{"formula": "copper dialuminide (CuAl₂)", "sg": "#140", "case": "rhodium atoms randomly occupying copper lattice sites, Cu-site fraction 36%, overall site fraction 11.9/100", "xc": "PBEsol", "shortest Rh–Rh distance [Å]": 2.55, "shortest Rh–Cu distance [Å]": 2.39, "shortest Rh–Al distance [Å]": 2.48, "shortest Cu–Cu distance [Å]": 2.29, "shortest Cu–Al distance [Å]": 2.50, "shortest Al–Al distance [Å]": 2.69}
{"formula": "vacant O site near the amorphous Al₂O₃/monolayer WSe₂ interface", "case": "at a depth of 2.5 Å in amorphous Al₂O₃ from interface 2, 3-fold coordinated by Al", "xc": "HSE06+D3(BJ)", "remark": "one site in one model", "total spin magnetization in charge state +1 [μB]": 1, "shortest Al···Al separation across the vacancy, charge state +1 [Å]": 2.82, "Hirshfeld spin population of the most spin-polarized atom, Al, charge state +1 [μB]": 0.39}
{"formula": "Be-Zr co-doped h-BN-like GaN (4.17% Be, 4.17% Zr of cation sites), constrained to be planar", "case": "fully relaxed Ga₄₄Be₂Zr₂N₄₈ supercell, one special quasi-random structure", "xc": "r2SCAN+rVV10", "CN_eff(Ga)": 3.5, "d_mean(Ga), bond length [Å]": 1.935, "CN_eff(Be)": 3.0, "d_mean(Be), bond length [Å]": 1.747, "CN_eff(Zr)": 4.2, "d_mean(Zr), bond length [Å]": 2.073}
{"formula": "splitting of chemisorbed PH₂ into adsorbed PH and a hydrogen adatom on Al-terminated NiAl(100)", "xc": "harmonic transition-state theory on RPBE//rev-vdW-DF2", "log10 of the forward rate constant in s⁻¹ at 200 °C": 7.0, "log10 of the forward rate constant in s⁻¹ at 300 °C": 8.1, "log10 of the forward rate constant in s⁻¹ at 400 °C": 8.9, "300 °C reverse rate constant per site at unit coverages, log10(k/s⁻¹)": 0.5}